Calculated properties

WS2 (P63/mmc), 2H polytype, in tension along [2-1-10], other stresses relaxed; r2SCAN+rVV10; gap between the layers (at 0% tensile strain) 3.117 Å; gap between the layers (at 1% tensile strain) 3.117 Å; gap between the layers (at 2.5% tensile strain) 3.116 Å; gap between the layers (at 5% tensile strain) 3.109 Å; gap between the layers (at 7.5% tensile strain) 3.100 Å; gap between the layers (at 10% tensile strain) 3.089 Å